Calculated properties

| crystal | space group | method | magnetic moment [μB/atom] |
|---|---|---|---|
| GeTe3 | Pmm2 | r2SCAN+rVV10 | 0.00 |
| AlAuTe2 | I-42d | r2SCAN meta-GGA | 0.00 |